DFT results

| compound | symmetry | functional | magnetic moment [μB per atom] |
|---|---|---|---|
| tetragonal Al6 Ti1 V1 | #123 | PBE | 0.0 |
| FeScO3 | R3m | r2SCAN+U | 0.0 |
| monoclinic Li₄SnS₄ (lithium orthothiostannate) | #15 | PBEsol | 0.0 |
| rhombohedral Ag1 B1 O4 Si1 | #166 | r2SCAN+rVV10 | 0.0 |
| bazirite (barium zirconium silicate) | - | r²SCAN | 0.0 |
| cubic ZnIn2S4 | Fd-3m | r²SCAN | 0.0 |
| rock-salt tantalum monocarbide | #225 | r²SCAN | 0.0 |
| KCN | P4mm | r²SCAN | 0.0 |